Simulation summary

At the GGA-PBEsol level, NbRuNiAl (I-4m2) shows a density of electronic states g(E) within roughly 0.2 eV on either side of the Fermi level of 0.671 states/eV per atom, a Fermi-surface average of vF of 2.322 10⁵ m/s, a modulus of rigidity (Hill average) of 66.51 GPa, an E_VRH of 181.0 GPa, an elastic stiffness constant C11 of 254.3 GPa and an elastic stiffness constant C12 of 190.7 GPa. According to r²SCAN, CsSrBiBr₆ (P312) ((11-20) plane strained biaxially by +1.6%) has a min. optical phonon freq. at Γ (imag. as negative) of 16.37 cm-1, a mean electronic dielectric constant ε∞ of 2.860 and a zero-frequency electronic refractive index (directional average) of 1.691. According to LDA, AgIn₂ (Fm-3m) (at the lattice parameters of CuIn₂) (remark: without LO-TO splitting) has an ω_max(Γ) of 190 cm-1. According to LDA (VWN), Sn₂S₂SeTe (P3m1) has a density of electronic states g(E) within roughly 0.2 eV on either side of the Fermi level of 0.252 states/eV per atom.